Simulation summary

HSE run on V_O with 2 added F near the a-Al2O3/a-InGaZnO4 interface, at a depth of 2.5 Å in amorphous InGaZnO4 from interface 2 (remark: one site in one model; a nearby site is lower; a lower state of another sort isn't counted; a lower structure may be missing; not checked against measurements) finished: passivation reaction energy (negative if exothermic) exchanging atoms with F2 molecules (Fermi level at mid-gap of amorphous InGaZnO4) = -5.24 eV, passivation reaction energy (negative if exothermic) from 2 HF, releasing H2 (Fermi level at mid-gap of amorphous InGaZnO4) = 0.57 eV
HSE run on an O vacancy with added 2 F near the interface of amorphous Al2O3 on amorphous In3GaZn2O8, 6.7 Å into the amorphous In3GaZn2O8 from interface 2 (remark: one site in one model; the defect moves or rebonds away from this site; a lower structure may be missing; not checked against measurements) finished: passivation reaction energy (negative if exothermic) exchanging atoms with F2 molecules (Fermi level at mid-gap of amorphous In3GaZn2O8) = -3.47 eV, passivation reaction energy (negative if exothermic) from 2 HF, releasing H2 (Fermi level at mid-gap of amorphous In3GaZn2O8) = 2.34 eV
HSE run on oxygen-vacancy–fluorine complex near the amorphous SiO2/amorphous InGaZnO4 interface (model no. 2), at a depth of 5.7 Å in amorphous SiO2 from interface 1 (remark: one site in one model; not checked against measurements) finished: passivation reaction energy (negative if exothermic) exchanging atoms with F2 molecules (Fermi level at mid-gap of amorphous InGaZnO4) = -4.54 eV, passivation reaction energy (negative if exothermic) from HF, releasing 1/2 H2 (Fermi level at mid-gap of amorphous InGaZnO4) = -1.63 eV
HISS run on V_O with 2 added F near the a-Al2O3/a-InGaZn4O7 interface, at a depth of 2.2 Å in amorphous InGaZn4O7 from interface 1 (remark: one site in one model; a lower structure may be missing; not checked against measurements) finished: passivation reaction energy (negative if exothermic) exchanging atoms with F2 molecules (Fermi level at mid-gap of amorphous InGaZn4O7) = -6.64 eV, passivation reaction energy (negative if exothermic) from 2 HF, releasing H2 (Fermi level at mid-gap of amorphous InGaZn4O7) = -0.56 eV
r²SCAN run on an O vacancy with added 2 F near the interface of amorphous HfO2 on amorphous InGa3Zn2O8, 0.1 Å into the amorphous HfO2 from interface 2 (remark: one site in one model; the defect moves or rebonds away from this site; a lower structure may be missing; not checked against measurements) finished: passivation reaction energy (negative if exothermic) exchanging atoms with F2 molecules (Fermi level at mid-gap of amorphous InGa3Zn2O8) = -5.19 eV, passivation reaction energy (negative if exothermic) from 2 HF, releasing H2 (Fermi level at mid-gap of amorphous InGa3Zn2O8) = 0.45 eV
HISS run on a regular C-C bond with added F near the interface of SiO2 on the polar faces of 4H-SiC (model 4), 1.1 Å into the 4H-SiC from interface 1, the Si face, (0001), of 4H-SiC against SiO2 (remark: one site in one model; the passivant doesn't stay bonded at the defect; not checked against measurements) finished: passivation reaction energy (negative if exothermic) exchanging atoms with F2 molecules (Fermi level at mid-gap of 4H-SiC) = -1.92 eV, passivation reaction energy (negative if exothermic) from HF, releasing 1/2 H2 (Fermi level at mid-gap of 4H-SiC) = 1.12 eV
HISS run on vacant O site with fluorine introduced, located close to where amorphous Al2O3 meets the (001) face of bixbyite In2O3, at a depth of 1.2 Å in amorphous Al2O3 from interface 1 (remark: one site in one model; a lower structure may be missing; not checked against measurements) finished: passivation reaction energy (negative if exothermic) exchanging atoms with F2 molecules (Fermi level at mid-gap of bixbyite In2O3) = -3.45 eV, passivation reaction energy (negative if exothermic) from HF, releasing 1/2 H2 (Fermi level at mid-gap of bixbyite In2O3) = -0.41 eV
r²SCAN run on V_O with added F near the a-HfO2/a-InGaZnO4 interface, at a depth of 5.7 Å in amorphous HfO2 from interface 1 (remark: one site in one model; a lower structure may be missing; not checked against measurements) finished: passivation reaction energy (negative if exothermic) exchanging atoms with F2 molecules (Fermi level at mid-gap of amorphous InGaZnO4) = -3.10 eV, passivation reaction energy (negative if exothermic) from HF, releasing 1/2 H2 (Fermi level at mid-gap of amorphous InGaZnO4) = -0.28 eV
HSE run on Si dangling bond (backed by two Si and one Ge) with added F near the interface of HfO2/SiO2 on Si0.75Ge0.25(001) strained to Si, depth 0.5 Å in Si0.75Ge0.25 from interface 1, upper Si0.75Ge0.25(001)/SiO2 interface (remark: one site in one model; the site was built around H, so may be tight; a lower structure may be missing; not checked against measurements) finished: passivation reaction energy (negative if exothermic) exchanging atoms with F2 molecules (Fermi level at mid-gap of Si0.75Ge0.25) = -4.91 eV, passivation reaction energy (negative if exothermic) from HF, releasing 1/2 H2 (Fermi level at mid-gap of Si0.75Ge0.25) = -2.01 eV
r²SCAN run on V_O with added F near the a-HfO2/a-In3GaZn2O8 interface, at a depth of 0.8 Å in amorphous HfO2 from interface 1 (remark: one site in one model; the defect moves or rebonds away from this site; a lower structure may be missing; not checked against measurements) finished: passivation reaction energy (negative if exothermic) exchanging atoms with F2 molecules (Fermi level at mid-gap of amorphous In3GaZn2O8) = -3.13 eV, passivation reaction energy (negative if exothermic) from HF, releasing 1/2 H2 (Fermi level at mid-gap of amorphous In3GaZn2O8) = -0.31 eV
HISS run on V_O with added F near the a-HfO2/a-InGaZn4O7 interface, at a depth of 0.2 Å in amorphous HfO2 from interface 1 (remark: one site in one model; the defect moves or rebonds away from this site; a lower structure may be missing; not checked against measurements) finished: passivation reaction energy (negative if exothermic) exchanging atoms with F2 molecules (Fermi level at mid-gap of amorphous InGaZn4O7) = -1.37 eV, passivation reaction energy (negative if exothermic) from HF, releasing 1/2 H2 (Fermi level at mid-gap of amorphous InGaZn4O7) = 1.67 eV
r²SCAN run on N dangling bond (back-bonded to two Si atoms) with added F near the Si4O5N2/Si(001) interface, at a depth of 3.7 Å in amorphous Si4O5N2 from interface 2 (remark: one site in one model; the site was built around H, so may be tight; a lower structure may be missing; not checked against measurements) finished: passivation reaction energy (negative if exothermic) exchanging atoms with F2 molecules (Fermi level at mid-gap of Si) = -1.35 eV, passivation reaction energy (negative if exothermic) from HF, releasing 1/2 H2 (Fermi level at mid-gap of Si) = 1.47 eV
HISS run on Ga dangling bond (backed by three As) with added F near the interface of Al2O3 on In0.5Ga0.5As(110), depth 1.1 Å in In0.5Ga0.5As from interface 1, upper In0.5Ga0.5As(110)/Al2O3 interface (remark: one site in one model; the site was built around H, so may be tight; a lower structure may be missing; the passivant also bonds to other atoms; not checked against measurements) finished: passivation reaction energy (negative if exothermic) exchanging atoms with F2 molecules (Fermi level at mid-gap of In0.5Ga0.5As) = -4.60 eV, passivation reaction energy (negative if exothermic) from HF, releasing 1/2 H2 (Fermi level at mid-gap of In0.5Ga0.5As) = -1.56 eV
HISS run on SiO2 on Si0.75Ge0.25(110) strained to Si, Si dangling bond (backed by three Si, a centre of the Pb family) with added F near the interface, 1.0 Å into the Si0.75Ge0.25 from interface 1 (remark: one site in one model; the site was built around H, so may be tight; a lower structure may be missing; not checked against measurements) finished: passivation reaction energy (negative if exothermic) exchanging atoms with F2 molecules (Fermi level at mid-gap of Si0.75Ge0.25) = -5.07 eV, passivation reaction energy (negative if exothermic) from HF, releasing 1/2 H2 (Fermi level at mid-gap of Si0.75Ge0.25) = -2.03 eV
r²SCAN run on a Si dangling bond (backed by two O and one Si) with added F near the interface of SiO2 on Si(110), 1.4 Å into the amorphous SiO2 from interface 1 (remark: one site in one model; the site was built around H, so may be tight; a lower structure may be missing; not checked against measurements) finished: passivation reaction energy (negative if exothermic) exchanging atoms with F2 molecules (Fermi level at mid-gap of Si) = -5.84 eV, passivation reaction energy (negative if exothermic) from HF, releasing 1/2 H2 (Fermi level at mid-gap of Si) = -3.03 eV